DFT results

* Cs2ZnSiTe4 [I-42m]: DD-r²SCANH calculated band gap 2.59 eV
* CoSn2 [I4/mcm], +1.5% uniaxial strain along [110]: HSE06 calculated band gap 0.00 eV
* Cl6K2RbSc [R-3]: DD-PBE0 calculated band gap 8.20 eV
* H4IN [P4/nmm]: BEEF-vdW calculated band gap 3.72 eV
* Nb2S [P4/nmm]: rev-vdW-DF2 calculated band gap 0.00 eV
* NiAs-type MgTe [P63/mmc], +0.5% biaxial strain in the (0001) plane: evGW0@r²SCAN calculated band gap 1.93 eV; vs experiment: unstrained MgTe (phase not stated): band gap 3.49 eV
* AgKLiTe4V [I-4], on the lattice of KNaLiVTe4: r²SCAN+SOC calculated band gap 0.00 eV
* CaO3V [R3c], on the lattice of CaNbO3: HSE06 calculated band gap 2.08 eV
* MgO8S2Sr [R-3]: HSE06 calculated band gap 8.11 eV
* AgAuCs2Te2 [P-6m2], +1% uniaxial strain along [0001]: HSE06 calculated band gap 0.28 eV
* NiPY2 [Amm2]: optB88-vdW calculated band gap 0.00 eV
* GeSc2Te4 [C2/m]: r2SCAN calculated band gap 0.39 eV